Measurements on unstrained TaN (ε, hexagonal B35) find a band gap of 0 eV (a metal, no gap).
Q: What does HSE06 hybrid DFT give for theta-TaN (space group P-6m2) (+4.5% shear deformation between [1-100] and [11-20])?
A: The calculated VBM–CBM gap is 0.0 eV.

Task: estimate the HSE06 hybrid DFT result for mawsonite Cu6Fe2SnS8 (+3% (001) biaxial strain) (remark: not the ground state).
Answer: calculated VBM–CBM gap 0.0 eV